V10Ge6N [P-31m]
functional: r2SCAN meta-GGA
formation energy: -0.55 eV/atom

tetragonal intermetallic SrZn2Sn2 [P4/nmm]
functional: r2SCAN meta-GGA
formation energy: -0.40 eV/atom

cubic scandium zinc carbide Sc3Zn3C [Fd-3m]
functional: r2SCAN meta-GGA
formation energy: -0.56 eV/atom

monoclinic Pd8Sb2Te [C2/m]
functional: r2SCAN meta-GGA
formation energy: -0.37 eV/atom

monoclinic sodium manganese plutonium oxide Na3Mn2PuO6 [C2/m]
functional: r2SCAN+U
formation energy: -2.32 eV/atom

monoclinic HgSbI [C2/m]
functional: r2SCAN+rVV10
formation energy: -0.19 eV/atom

Cu2NiS4 [Imma]
functional: r2SCAN meta-GGA
formation energy: -0.26 eV/atom

monoclinic NpTl2I4Br2 [C2/m]
functional: r2SCAN+rVV10
formation energy: -1.09 eV/atom

SrNi2Si [P63/mmc]
functional: r2SCAN meta-GGA
formation energy: -0.49 eV/atom

Rb4Pu3O10 [P21/c]
functional: r2SCAN+U
formation energy: -2.60 eV/atom

K2PaUTe4 [P2/m]
functional: r2SCAN+rVV10
formation energy: -1.20 eV/atom

Nb6VW [Amm2]
functional: r2SCAN meta-GGA
formation energy: 0.01 eV/atom